Computed values

According to HSE06 on r2SCAN+rVV10 geometries, a free-standing HfO2 slab (parent phase: tetragonal P42/nmc, orientation: (100), cation layers: 8) (indexed using lattice parameters 3.6, 3.6 and 5.2 Å, applied biaxial strain of +1.5%, nothing adsorbed) (remark: not checked against measurements; the film left that phase as it relaxed, and what it became depends on the search) has an excess energy per surface area (mean of both faces, relative to the equally strained crystal) of 1.167 J/m², an energy relative to the bulk monoclinic (P21/c) phase without strain of 510.1 meV per cation and a magnitude of the difference between its faces' vacuum levels of 0.00 eV.